Simulation summary

hydroxylated α-Al₂O₃ (0001) facet with bridge-bonded OH at a surface concentration of 15.3/nm², surface O atom (bonded to 2 Al, and to Al of the adsorbate; level with the adsorbate-free surface's top heavy atom) beside the adsorbed product of the step O-H* + AlBr3 → O-AlBr2* + HBr, coverage 0.73 per nm² | r2SCAN+rVV10 (remark: the product may have lower forms) | shortest O–Al bond length 1.80 Å | longest O-Al bond distance 1.89 Å | surface–adsorbate O–Al bond length 1.73 Å